a free-standing (0001) film of 3 cation layers cut from wurtzite (P63mc) GaN (2×2 cell, with 3 × (OH⁻ added on the positive face and H⁺ added on the negative face) per 35 Å² cell) was studied in r2SCAN+rVV10 (remark: not checked against measurements), where its mean bond length of NH bound to 3 cations (at the polarization's positive face) equals 2.05 Å, its mean Bader charge of NH bound to 3 cations (at the polarization's positive face) equals -1.05 e, its mean bond length of NH2 bound to 2 cations (at the polarization's positive face) equals 2.06 Å and its mean Bader charge of NH2 bound to 2 cations (at the polarization's positive face) equals -0.54 e.